Simulation summary

At the optB88-vdW//r2SCAN+rVV10 level, the reaction C2F3O2* + H2 → CF3COOH + H* at a full inhibitor layer of CF3COOH (bound by CF3COOH → C2O2F3* + ½ H2; 5.6 per nm²) on clean TiN(100) (1.78 nm² supercell) (remark: r2SCAN+rVV10 missed its lab check on layers' densities and losses) shows a reaction energy from the separated reactants to the adsorbed products of 1.58 eV, a reaction energy between isolated reactants and isolated products of 2.93 eV and an E_des of the gaseous product of 1.35 eV.

According to transition-state theory on optB88-vdW//r2SCAN+rVV10, the reaction [C6H6N]* + InMe3 → Me* + [C6H6N]InMe2 (InMe3 = trimethylindium) at a full inhibitor layer of aniline (bound by aniline + OH* → C6H6N* + H2O; 4.2 per nm²), less one molecule per cell, on a-HfO2 (6.7 OH/nm²) (supercell area 1.19 nm², p_gas = 10 Pa) (remark: not checked against measurements; from a constrained structure, not a true saddle; one patch of a glass that a learned potential made; the products lie above the transition state; with estimated vibrations) has a log10 of the first-order rate constant for reaction of the adsorbed species, in s⁻¹, at 250 °C of 0.2.

At the transition-state theory on optB88-vdW//r2SCAN+rVV10 level, the reaction MoO2Cl2 → MoO2Cl* + Cl* at a full inhibitor layer of aniline (bound by aniline → C6H6N* + ½ H2; 2.7 per nm²), less one molecule per cell, on W (110), bare (supercell area 1.48 nm², p_gas = 10 Pa) (remark: not checked against measurements; the product can fall back, so it assumes a further step that takes 1 s; with estimated vibrations) shows a log10(r_net / s⁻¹) per site at 250 °C, competing reactions neglected of -3.1, a log10(r_net / s⁻¹) per site at 400 °C, competing reactions neglected of -2.4 and a log10(r_net / s⁻¹) per site at 550 °C, competing reactions neglected of -1.9.

According to rev-vdW-DF2//r2SCAN+rVV10, the reaction [C4H9S]* + Ru(EtCp)2 → EtCp* + [C4H9S]Ru(EtCp) (Ru(EtCp)2 = bis(ethylcyclopentadienyl)ruthenium) at a full inhibitor layer of butanethiol (bound by BuSH → C4H9S* + ½ H2; 5.9 per nm²) on Cu (100), bare (1.01 nm² supercell) (remark: not checked against measurements; a surface atom is drawn up, over an unknown barrier; an inhibitor lifts off the surface, over an unknown barrier; from a constrained structure, not a true saddle) has a transition-state energy referenced to the reactants at infinite separation of 4.24 eV.

At the transition-state theory on optB88-vdW//r2SCAN+rVV10 level, the reaction [C6H5N]H* + NiCp2 → [C6H5N]Ni(C5H5)* + CpH (NiCp2 = bis(cyclopentadienyl)nickel) at a full inhibitor layer of aniline (bound by aniline → C6H6N* + ½ H2; 1.9 per nm²), less one molecule per cell, on Ru (0001), bare (supercell area 1.57 nm², p_gas = 10 Pa) (remark: not checked against measurements; a higher saddle may lie on the way; a spectator ligand has slipped on or left its metal; its electronic state is in doubt; with estimated vibrations) shows a log10 of the first-order rate constant for reaction of the adsorbed species, in s⁻¹, at 250 °C of -7.8.

According to optB88-vdW//r2SCAN+rVV10, bis(N,N'-diisopropylacetamidinato)manganese adsorbed on a full inhibitor layer of (dimethylamino)trimethylsilane (bound by SiMe3(NMe2) + H* → SiC3H9* + C2H7N; 0.7 per nm²) on methylated a-SiO2 representing SiOCH, with surface densities of 2.8 nm⁻² for Si-CH3 and 1.4 nm⁻² for OH (1.45 nm² supercell) (remark: not checked against measurements; one patch of a glass that a learned potential made; the slab may have a lower form) has a molecular adsorption energy (negative if bound) of -1.41 eV.